First-principles data

Cd$_2$ZnSeSTe (Imm2) | GGA-PBEsol | highest zone-centre vibration of the computed cell 276.2 cm⁻¹ | energy of mixing from Cd2ZnS2Te and Cd2ZnSe2Te in the I-4m2 structure 3.170 meV/atom
AgInSnSe4 (I-4) | HSE | highest zone-centre vibration of the computed cell 237.9 cm⁻¹
ZrVBr6 (P-31m), at 3 GPa | rVV10 | highest zone-centre vibration of the computed cell 276.1 cm⁻¹ | largest spin moment on one atom 2.330 μB
ordered Zr$_{0.5}$Ti$_{0.5}$PdSi (P$\bar{4}$m2) | HSE | highest zone-centre vibration of the computed cell 341.9 cm⁻¹
LiH3S2 (C2/m) | HSE06+D3 | highest zone-centre vibration of the computed cell 2695 cm⁻¹
Ta$_5$W (P2/m) | EAM (force field) | highest zone-centre vibration of the computed cell 182.4 cm⁻¹
ZnBr$_2$ (P4$_2$/nmc) | r2SCAN+D3(BJ) | highest zone-centre vibration of the computed cell 253.8 cm⁻¹
YScAl$_2$Ge$_2$ (Pm) | PET-MAD-S 1.6 (machine-learned potential) | highest zone-centre vibration of the computed cell 336.9 cm⁻¹ | energy of mixing from ScAlGe and YAlGe in the Cmcm structure 16.16 meV/atom